Simulation summary

briartite (Cu2FeGeS4), substitutional niobium impurity at the germanium site, 1 in 4; LDA (remark: not the ground state); average DOS within approximately ±0.4 eV of the Fermi level: 0.436 states/eV per atom; spin polarization near E_F: -70.79 %; total magnetization of the cell: 14.99 μ_B; maximum spin magnetic moment on a single atom: 2.968 μ_B